Compound & Space group & System & Method & Result \\
\hline
Fe2Pt4SeS3 & Cm & - & PET-OMat-S (machine-learned potential) & formation enthalpy -0.1 eV atom⁻¹ \\
OsTlBr6 & #166 & - & MS2 & magnetic moment 0.0 μB per atom \\
SrFeBi2O6 & #146 & +3% uniaxial strain along [0001] & PBEsol+DMFT & computed band gap 0.0 eV \\
Sc2PBi & #194 & - & DFT-LDA & c33 137.4 GPa; c44 69.45 GPa; Poisson's ratio (Voigt–Reuss–Hill average) 0.347; vL (polycrystal) 4.421 km/s; shear sound speed (polycrystalline) 2.139 km/s; elastic Debye temperature θD 259.2 K \\